RPBE + transition-state theory with a kT/h prefactor predicts that the dangling orbital on indium coordinated by two P and one O in the vicinity of the interface that Al2O3 forms with the In-terminated (001) surface of InP (0.4 Å into the InP from interface 2, the lower cation-terminated (001) face of InP against Al2O3, total charge 0, reaction: In-H → H in one of that atom's back bonds) (remark: one path at one site in one model; the bonds that change differ from those named; not checked against measurements) has a log10 of the zero-point-corrected forward rate per second (at 125 °C) of -1.2 and a log10 of the zero-point-corrected forward rate per second (at 400 °C) of 4.8.
HSE06 + transition-state theory with a kT/h prefactor gives a Si dangling bond (backed by three Si, a model of the Pb1 centre) near the interface of SiO2 on Si(001) (0.6 Å into the Si from interface 2, total charge 0, reaction: Si-H + H2S → Si-SH + H2) (remark: one path at one site in one model; the reactants have a lower arrangement; not checked against measurements) a log10 of the zero-point-corrected forward rate per second (at 125 °C) of -4.3 and a log10 of the zero-point-corrected forward rate per second (at 400 °C) of 3.0.
HSE06 + transition-state theory with a kT/h prefactor predicts that a V_O defect in the vicinity of the interface between HfO2/SiO2 and Si0.75Ge0.25(001) coherently strained to Si (0.3 Å into the Si0.75Ge0.25 from interface 1, the upper (001) face of Si0.75Ge0.25 against SiO2, total charge 0, reaction: Si-Si + H2O → Si-OH + H-Si) (remark: one path at one site in one model; the molecule starts bonded to another atom; not checked against measurements) has a log10 of the zero-point-corrected forward rate per second (at 125 °C) of -26.7 and a log10 of the zero-point-corrected forward rate per second (at 400 °C) of -10.3.
r2SCAN+rVV10 + transition-state theory with a kT/h prefactor predicts that a regular Hf-O bond near the interface of amorphous HfO2 on amorphous SiO2 (0.9 Å into the amorphous HfO2 from interface 2, total charge 0, reaction: Hf-O + H2 → Hf-H + H-O) (remark: one path at one site in one model; the bonds that change differ from those named; not checked against measurements) has a log10 of the zero-point-corrected forward rate per second (at 125 °C) of -5.3, a log10 of the zero-point-corrected forward rate per second (at 400 °C) of 2.3, a log10 of the zero-point-corrected reverse rate per second (at 125 °C) of 6.8 and a log10 of the zero-point-corrected reverse rate per second (at 400 °C) of 9.5.
r2SCAN + transition-state theory with a kT/h prefactor predicts that the dangling orbital on indium coordinated by two P and one O in the vicinity of the interface that HfO2 forms with the In-terminated (001) surface of InP (0.9 Å into the InP from interface 2, the lower cation-terminated (001) face of InP against HfO2, total charge 0, reaction: In-H → bare In + H in a nearby bond) (remark: one path at one site in one model; the bonds that change differ from those named; not checked against measurements) has a log10 of the zero-point-corrected forward rate per second (at 125 °C) of -8.8 and a log10 of the zero-point-corrected forward rate per second (at 400 °C) of 0.3.
HISS + transition-state theory with a kT/h prefactor gives an O vacancy near the interface of Si4O5N2 on Si(001) (1.3 Å into the Si from interface 2, total charge +1, reaction: Si-H-Si → Si-Si + H on a nearby anion) (remark: one path at one site in one model; not checked against measurements) a log10 of the zero-point-corrected forward rate per second (at 125 °C) of -5.8 and a log10 of the zero-point-corrected forward rate per second (at 400 °C) of 2.1.
r2SCAN + transition-state theory with a kT/h prefactor predicts that an O vacancy near the interface of orthorhombic Hf0.5Zr0.5O2(100) on amorphous Al2O3 (2.3 Å into the amorphous Al2O3 from interface 1, total charge +1, reaction: H in the O vacancy → the vacancy + H on a nearby anion) (remark: one path at one site in one model; not checked against measurements) has a log10 of the zero-point-corrected forward rate per second (at 125 °C) of -29.9 and a log10 of the zero-point-corrected forward rate per second (at 400 °C) of -12.2.
r2SCAN+rVV10 + transition-state theory with a kT/h prefactor gives a normal Hf-O bond near the interface of a-HfO2 on a MoS2 monolayer (1.6 Å into the amorphous HfO2 from interface 1, total charge 0, reaction: Hf-O + H2 → Hf-H + H-O) (remark: one path at one site in one model; not checked against measurements) a log10 of the zero-point-corrected forward rate per second (at 125 °C) of 7.1 and a log10 of the zero-point-corrected forward rate per second (at 400 °C) of 9.7.